At the r2SCAN level, an yttrium atom occupying a hafnium lattice site neighboring a hydrogen interstitial defect in o-HfO₂ in Pca2₁ shows a binding energy (positive if they attract) (Y_Hf(0) + H_i(+1) → Y_Hf–H_i(+1)) of 0.11 eV, a binding energy (positive if they attract) (Y_Hf(-1) + H_i(+1) → Y_Hf–H_i(0)) of 0.25 eV and a binding energy (positive if they attract) (Y_Hf(-1) + H_i(-1) → Y_Hf–H_i(-2)) of 0.24 eV.